glassy InGaZnO4, one N2 molecule, at the bottleneck in one periodic cell, closest contact 1.60 Å between N of the gas and O of the glass, opening centred 1.98 Å from the nearest atom of the undisturbed structure by r²SCAN+rVV10 (remark: not checked against measurements; a learned potential made the glass; bonds of the glass change; the gas reacts beyond the saddle; the gas is partly an ion, which semilocal DFT favours; a lower path may be missing) => permeation barrier (highest point on the lowest-barrier path through the glass, relative to the free gas) 3.60 eV, bottleneck energy of the easiest diffusion path through the glass, relative to the most stable site 2.50 eV, ZPE correction to the permeation barrier 0.07 eV